Calculated properties

At the rev-vdW-DF2 level, an ordered monolayer of the phosphonic acid C11H23O3P (R-PO(OH)2 → RPO3H* + ½ H2, R = undec-10-enyl) on clean Ir(111) (remark: not checked against measurements; a thicker slab probably binds a little more strongly; a small difference, which magnifies errors) shows a reaction energy per added molecule (on going from 3.93 to 4.49 per nm², negative if favourable) of -1.9 eV and a reaction energy per added molecule (on going from 4.49 to 5.24 per nm², negative if favourable) of -1.7 eV.
At the rev-vdW-DF2 level, an ordered monolayer of the phosphonic acid C2H7O3P (R-PO(OH)2 → RPO3H* + H*, R = ethyl, H* on a surface anion) on bare rutile TiO2(110) (remark: not checked against measurements; sensitive to the slab's thickness; a small difference, which magnifies errors; at one density or more, not every molecule is bonded to the surface; at one density or more, a proton has passed between the heads, so the equation gives their average form; at one density or more, protons moved, so the layer isn't quite the equation's product) shows a reaction energy per added molecule (on going from 3.49 to 5.23 per nm², negative if favourable) of -1.0 eV.
At the BEEF-vdW on rev-vdW-DF2 geometries level, an ordered monolayer of the phosphonic acid C11H26NO3P (R-PO(OH)2 → RPO3H* + ½ H2, R = 11-aminoundecyl) on clean Co(0001) (remark: not checked against measurements; a small difference, which magnifies errors) shows a reaction energy per added molecule (on going from 3.17 to 3.81 per nm², negative if favourable) of -0.4 eV and a reaction energy per added molecule (on going from 3.81 to 4.76 per nm², negative if favourable) of -4.0 eV.
According to optB88-vdW on rev-vdW-DF2 geometries, an ordered monolayer of the alcohol C10H5F17O (R-OH → RO* + H*, R = 1H,1H,2H,2H-perfluorodecyl, H* on a surface anion) on ZrO2(-111) (monoclinic, clean surface) (remark: not checked against measurements; a small difference, which magnifies errors; at one density or more, protons moved, so the layer isn't quite the equation's product) has a reaction energy per added molecule (on going from 2.25 to 3.38 per nm², negative if favourable) of -2.1 eV.
According to BEEF-vdW on rev-vdW-DF2 geometries, an ordered monolayer of the alcohol C4H10O (R-OH → RO* + ½ H2, R = butyl) on clean Ni(111) (remark: not checked against measurements; a small difference, which magnifies errors) has a reaction energy per added molecule (on going from 3.85 to 4.81 per nm², negative if favourable) of -0.7 eV and a reaction energy per added molecule (on going from 4.81 to 5.50 per nm², negative if favourable) of 0.7 eV.